{"compound": "uncharged 180° domain wall in an NbOI2-type monolayer of NbOFCl (Cl and F on alternate bridges, with the metals paired across Cl)", "system": "started within a pair of chains, two walls per 4 cells", "method": "DFT-PBEsol", "remark": "not checked against measurements; the wall may be at a saddle, and functionals differ widely", "domain-wall energy per unit length (negative when stripes are favoured) [meV/Å]": -1.34, "wall width (steepest-slope definition, between rows) [Å]": 2.8, "ratio of the peak polar displacement between domain walls to that of the monodomain layer": 1.03}
{"compound": "reaction Mo((CH3)3CN)2(N(CH3)2)2* → Mo((CH3)3CN)2(N(CH3)2)* + N(CH3)2* on Si-terminated tetragonal MoSi2(112) precovered with 4.8 H per nm²", "system": "surface cell area 1.65 nm²", "method": "RPBE//rev-vdW-DF2", "remark": "the reactant is unbound in this method, so this means little", "activation barrier relative to the adsorbed reactant [eV]": 0.23}
{"compound": "hydroxylated monoclinic HfO2(001) surface (7.6 bridging OH/nm²)", "system": "Hf atom (bonded to 4 N, and to 2 O of the surface) of intact adsorbed Hf(NMe2)4, adsorbed at an areal density of 0.95/nm²", "method": "HSE06 ΔSCF on r2SCAN+rVV10 geometries", "remark": "its lab check passed, but had no case like this; at best metastable, as a reacted form is lower; less sure for a transition metal in a compound", "Hf 4f7/2 chemical shift referenced to the substrate's own Hf 4f7/2 line [eV]": -0.54}
{"compound": "adsorbate-free Ag(111) surface", "system": "ordered monolayer of the alcohol C12H26O (R-OH → RO* + ½ H2, R = dodecyl), coverage 4.63 molecules nm⁻², 1 per surface cell", "method": "rev-vdW-DF2", "tail gauche bond count [per cell]": 0, "average number of bonds to the surface [per molecule]": 3, "mean bond length between adsorbate O and surface Ag [Å]": 2.31}